DFT results

Calculations on Ca3Pt3NiPd2Ge6 (F222) with MACE-MPA-0 (machine-learned potential) yield a maximum zone-centre phonon frequency ω_max of the modelled cell of 206.8 cm⁻¹. Calculations on Re2SSeTe2 (P-1) with r2SCAN+D3(BJ) yield an E_f of -0.38 eV atom⁻¹. With mTASK, we obtain for Fe substituting for Co (Fe_Co) in CoSnF6 (R-3) (1/4 substitution) a net μ_spin per cell of 13 μB and a largest local spin magnetic moment μ_spin of 3.837 μB. Calculations on a neutral Sb monovacancy (V_Sb) in Au3InSbBi (P2_1/m) (supercell of 24 atoms) with GGA-PBEsol yield a density of electronic states g(E) within roughly 0.4 eV on either side of the Fermi level of 0.431 states/eV per atom. With r2SCANh, we obtain for In substituting for Ge (In_Ge) (4-fold site) in titanite-type CaGe2O5 (C2/c) (1/8 substitution) a calculated width of the largest electronic gap close to EF of 2.910 eV, a calculated highest occupied to lowest unoccupied eigenvalue gap of 0.487 eV, a net μ_spin per cell of 1 μB and a largest local spin magnetic moment μ_spin of 0.256 μB. Calculations on the (110) surface of Bi3InSe6 (Cmc21) (8.9 Å film) with r2SCAN+D3(BJ)-ATM yield a surface energy σ of 0.22 J/m^2. Calculations on BaAuSbSe3 (P2_1/m) with PET-MAD-S 1.6 (machine-learned potential) yield a mean atomic volume of 28.1 Å^3/atom. With HSE, we obtain for a 2D sheet of Sn2PtS6 an ionization energy of 7.01 eV. With r²SCAN, we obtain for Bi substituting for Sn (Bi_Sn) in CdSnPSb (P1) (1/10 substitution) a calculated highest occupied to lowest unoccupied eigenvalue gap of 0.000 eV. With r²SCAN, we obtain for Cr substituting for Mn in MnBi2S4 (I41/amd) (1 in 4) a net μ_spin per cell of 1 μB and a largest local spin magnetic moment μ_spin of 4.341 μB. With r²SCAN, we obtain for Ni substituting for Ta in D022 TaAl3 (I4/mmm) (1 in 9) a substitution energy E_sub of 1.20 eV. With GGA-PBEsol, we obtain for Tl2O6BrCl (R3m) a harmonic mean of the directional hole effective masses of 1.543 m0, a Voigt–Reuss–Hill shear modulus of 9.84 GPa, a Young's modulus E in the Hill approximation of 25.14 GPa, an elastic modulus C11 of 43.80 GPa, an elastic modulus C12 of 18.31 GPa and an elastic modulus C13 of 13.02 GPa. With rMGGAC, we obtain for a (100) slab of SrMg2Rh2 (P4/mbm) (7.8 Å thick layer) a density of electronic states g(E) within roughly 0.2 eV on either side of the Fermi level of 0.592 states/eV per atom. Calculations on a 2D sheet of CoTeBr (C2/m) (1-layer) with DFT-LDA (remark: doubtful: it includes the strain energy of another functional's geometry) yield an E_f of -0.33 eV atom⁻¹. With GGA-PBEsol, we obtain for Ti3TaCo4Si4 (Pmm2) a lattice parameter a of 3.350 Å, a cell length b of 3.738 Å, a unit-cell edge length c of 12.17 Å, a ρ of 7.326 g cm⁻³, an avg. NN distance rNN of 2.495 Å and an average distance d_avg from Ti to the 12 nearest atoms of 2.612 Å. With r²SCAN, we obtain for InGaPAs (R3m) a lattice parameter a of 4.087 Å and a unit-cell edge length c of 80.51 Å. With HSE, we obtain for a neutral B monovacancy (V_B) in Sc2Rh6B (Fm-3m) (supercell of 36 atoms) a density of electronic states g(E) within roughly 0.4 eV on either side of the Fermi level of 0.547 states/eV per atom. Calculations on La3Y2ScTe6 (P-1) with HSE12s yield a density of electronic states g(E) within roughly 0.4 eV on either side of the Fermi level of 0.521 states/eV per atom. With r²SCAN, we obtain for a (100) slab of LaFeCoB2 (I-4m2) (7.3 Å thick layer) a calculated band-gap energy of 0.00 eV. Calculations on Sb substituting for N (Sb_N) (site 3 of 4) in Ga3N2P (Cm) (1/12 substitution) with DD-RSH-CAM yield a calculated width of the largest electronic gap close to EF of 0.834 eV and a calculated highest occupied to lowest unoccupied eigenvalue gap of 0.834 eV. Calculations on a film, in (10-10) orientation, of gallium(III) fluoride (GaF3) (approximately 7 Å thick, with H on the outermost F sites) with HSE yield an electron affinity of 2.80 eV. With r²SCAN, we obtain for MnFe7 (I4/mmm) (remark: doubtful) an elastic modulus C44 of 112.0 GPa, a VRH Poisson's ratio of 0.299, a longitudinal wave velocity of the polycrystalline aggregate of 5.795 km/s, a polycrystalline transverse sound velocity of 3.102 km/s and a Debye temperature (elastic) of 448.4 K. With r²SCAN, we obtain for Mn substituting for Mo (Mn_Mo) (next to 8 Mo) in NbMo3 (Fm-3m) (8.33% Mn-doped) (remark: doubtful) a density of electronic states g(E) within roughly 0.4 eV on either side of the Fermi level of 0.496 states/eV per atom. With HSE12, we obtain for a (100) slab of CsYbI3 (Pnma) (8.6 Å thick layer) (remark: 4f levels left out) an electron affinity of 2.08 eV. Calculations on a (001) slab of ε1-tricopper germanide (Pmmn) (9.0 Å thick layer) with GGA-PBEsol yield a surface energy σ of 1.13 J/m^2. Calculations on the (11-20) surface of InBi (P-6m2) (12.0 Å film) with AM05 (remark: doubtful: it includes the strain energy of another functional's geometry) yield a surface energy σ of 0.45 J/m^2. With DFT-LDA, we obtain for Li2CdSiSe4 (I-42m) an E_f of -0.82 eV atom⁻¹. With r²SCAN, we obtain for MnCoNi2 (P4/mmm) a density of electronic states g(E) within roughly 0.4 eV on either side of the Fermi level of 0.615 states/eV per atom, an electron spin polarization in an energy window around EF of -44.82 % and a largest local spin magnetic moment μ_spin of 3.610 μB. With GGA-PBEsol, we obtain for a (11-20) slab of Fe3Ni5 (R3m) (4.9 Å thick layer) a net magnetic moment μ of 1.48 μB/atom. Calculations on a (110) slab of CaMgYZn (F-43m) (7.8 Å thick layer) with r²SCAN yield an avg. NN distance rNN of 3.093 Å, a film thickness t from the outermost nuclear positions of 5.769 Å and a minimum distance between any two atoms of 2.933 Å. Calculations on barium cobaltate (BaCoO3) (Cmcm) with CHGNet 0.3.0 (machine-learned potential) (remark: without LO-TO splitting) yield a highest Γ-point phonon frequency of 545 cm⁻¹. Calculations on C substituting for Ga (C_Ga) in chalcopyrite copper thiogallate (25% C-doped) with GGA-PBEsol yield a net μ_spin per cell of 0.986 μB and a largest local spin magnetic moment μ_spin of 0.300 μB.